First-principles data

| Crystal | Space group | Theory | Result | measured |
|---|---|---|---|---|
| Cs2NaFeH6 | P-3m1 | DFT (r2SCAN) | electron effective mass 6.10 m₀ | - |
| TlTaCl6 | C2/c | r2SCAN+rVV10 | volume per atom 25.8 A^3/atom | - |
| Ni8In2As | P4/mmm | DFT (r2SCAN) | C11 224 GPa; C12 149 GPa; C13 148 GPa; C33 225 GPa; C44 88.6 GPa; C66 91.5 GPa | - |
| MgZn2F6 | P42/mnm | DFT (r2SCAN) | Zn 3d orbital occupancy per atom 10; VBM-referenced center of mass of the occupied Zn 3d partial DOS -2.74 eV; F 2p orbital occupancy per atom 5.8; VBM-referenced center of mass of the occupied F 2p partial DOS -2.67 eV | - |
| La3Rh4Ge4 | Immm | DFT (r2SCAN) | shear modulus 43.1 GPa; Young's modulus E 115 GPa; Poisson coefficient 0.34; theoretical density 8.24 g/cm³; K 117 GPa; universal elastic anisotropy (AU) 0.21 | density 8.32 g/cm³ (U3Ni4Si4 type) |
| Ti3Rh4Si | Pmma | DFT (r2SCAN) | D(EF) 0.72 per eV per atom | - |
| Cu2HfSeS2 | C2/m | DFT (r2SCAN) | shear modulus 25.2 GPa; Young's modulus E 66.2 GPa; Poisson coefficient 0.32; theoretical density 6.51 g/cm³; K 53.9 GPa; universal elastic anisotropy (AU) 2.0 | - |
| Nb3VS8 | R-3m | hybrid DFT (HSE06) | computed electronic band gap 0.00 eV | - |
| SbOCl | P21/c | hybrid DFT (HSE06) | computed minimum direct energy gap 4.25 eV; computed band gap including spin-orbit coupling 4.12 eV; computed smallest same-k valence-to-conduction gap with SOC 4.12 eV | - |
| Ba3SrBe2O6 | P-3m1 | r2SCAN + SOC | r2SCAN-calculated gap including spin-orbit effects 2.80 eV | - |
| Y3AgIn2 | P-3m1 | DFT (r2SCAN) | average Bader charge of Y 1.51 e; average Bader charge of Ag -1.36 e; average Bader charge of In -1.58 e | - |
| UVF6 | Fm-3m | r2SCAN+U | formation energy -3.58 eV/atom | - |